| Formula | Case | Functional | Remark | Result |
|---|---|---|---|---|
| vacuum-separated HfO<sub>2</sub> (112) slab containing 3 cation planes and constructed from the tetragonal structure (space group P42/nmc) | indexed with a = 3.6 Å, b = 3.6 Å, c = 5.2 Å, no adsorbates, symmetry imposed | HSE06 on r2SCAN+rVV10 geometries | not checked against measurements; keeps its phase only while its symmetry is held; the k-mesh can miss a band edge | E<sub>ea</sub> relative to the bulk conduction-band edge (mean of both sides) 1.06 eV |
| amorphous In2O3 | O atom (bonded to 3 In; 2.52 Å from the defect) at interstitial H (charge -1; as H on metal; nearest metals In at 1.9 Å, In at 2.0 Å, In at 2.8 Å, In at 2.8 Å and In at 3.1 Å) | HSE06 on r2SCAN geometries | such values missed their lab check; a learned potential made the glass; usually not the lowest form at this charge; includes a lasting rearrangement of the glass | ¹⁷O quadrupolar coupling constant C_Q 4.26 MHz |
| V_W substitution paired with a neighbouring Se vacancy in unsupported monolayer 2H-WSe<sub>2</sub> | - | rev-vdW-DF2 | a carrier spreads over the cell; such values missed their lab check | charge-state transition level (0/1−) referenced to the VBM 0.43 eV; charge-state transition level (0/1−) under the CBM 1.17 eV; ε(0/-1) vs. vacuum -4.89 eV |
| the reaction CH3NCCH2* → CH3NCCH* + H* on Al-terminated RuAl(100) | - | rev-vdW-DF2 | - | TS C···H distance (bond cleavage) 1.54 Å; magnitude of the TS imaginary frequency with the slab atoms held fixed 1347 1/cm; net QTAIM charge on the adsorbate in the transition state -2.04 e; ΔE<sub>ZPE</sub>‡ for the forward reaction -0.18 eV |